First-principles data

formula	case	method	remark	result
a-InGaZnO4	O atom (bonded to 2 In, 1 Ga and 1 Zn; 3.25 Å from the defect) at an O vacancy holding two H (charge +2; as one H on metal and a hydroxyl; the missing O was bonded to 2 In and 1 Ga; nearest metals Ga at 1.8 Å, In at 2.1 Å, In at 3.0 Å, Ga at 3.7 Å and Ga at 3.7 Å)	HSE06 on r²SCAN geometries	such values missed their lab check; a learned potential made the glass	electric quadrupole coupling constant C_Q of the O-17 nucleus -3.88 MHz
amorphous 3:1:2 indium-gallium-zinc oxide	O atom (bonded to 2 Ga and 1 Zn; 2.89 Å from the defect) at interstitial H (charge +1; as a hydroxyl; nearest metals Zn at 2.2 Å, Ga at 2.5 Å, Ga at 2.8 Å, Zn at 2.8 Å and In at 3.0 Å)	LAK on r²SCAN geometries	such values missed their lab check; a learned potential made the glass	electric quadrupole coupling constant C_Q of the O-17 nucleus 5.31 MHz
amorphous In-Ga-Zn oxide (In:Ga:Zn = 2:1:1)	O atom (bonded to 4 In; 3.13 Å from the defect) at an O vacancy (charge +2; the missing O was bonded to 2 In and 1 Zn; nearest metals In at 2.2 Å, Zn at 2.4 Å, In at 2.4 Å, In at 3.1 Å and Zn at 3.2 Å)	r²SCAN	such values missed their lab check; a learned potential made the glass	electric quadrupole coupling constant C_Q of the O-17 nucleus -1.89 MHz; quadrupolar asymmetry 0.78
a-Ga2O3	O atom (bonded to 4 Ga at 1.83 to 2.09 Å), melt-quench model no. 3, without defects	LAK on r²SCAN geometries	such values missed their lab check; a learned potential made the glass	electric quadrupole coupling constant C_Q of the O-17 nucleus -2.97 MHz
amorphous In-Ga oxide (In:Ga = 1:1)	O atom (bonded to 1 In and 2 Ga; to 2 In and 1 Ga without the defect; 2.98 Å from the defect) at an O vacancy holding one H (charge +1; as H on metal; the missing O was bonded to 1 In and 2 Ga; nearest metals Ga at 1.8 Å, Ga at 2.2 Å, In at 2.5 Å, Ga at 2.8 Å and In at 3.6 Å)	LAK on r²SCAN geometries	such values missed their lab check; a learned potential made the glass	electric quadrupole coupling constant C_Q of the O-17 nucleus 4.06 MHz
amorphous oxide of In and Ga in the atomic ratio 1:5	O atom (bonded to 1 In and 3 Ga; 2.71 Å from the defect) at an O vacancy (charge +2; the missing O was bonded to 3 Ga; nearest metals Ga at 2.0 Å, Ga at 2.1 Å, Ga at 2.5 Å, In at 3.0 Å and Ga at 3.3 Å)	LAK on r²SCAN geometries	such values missed their lab check; a learned potential made the glass	electric quadrupole coupling constant C_Q of the O-17 nucleus -1.45 MHz
amorphous In-Ga-Zn oxide (In:Ga:Zn = 5:1:3)	O atom (bonded to 1 In, 1 Ga and 2 Zn; to 1 Ga and 2 Zn without the defect; 2.37 Å from the defect) at an O vacancy holding two H (charge 0; as two H on metals; the missing O was bonded to 3 In and 1 Ga; nearest metals Ga at 1.9 Å, In at 2.3 Å, In at 2.3 Å, In at 2.4 Å and In at 3.5 Å)	HSE06 on r²SCAN geometries	such values missed their lab check; a learned potential made the glass	electric quadrupole coupling constant C_Q of the O-17 nucleus -3.17 MHz